| compound | symmetry | theory | cell volume per atom [Å3/atom] |
|---|---|---|---|
| Si2(CN2)N2 | #4 | r²SCAN+rVV10 | 12.7 |
| TiV2C3 | #164 | DFT-PBEsol | 9.1 |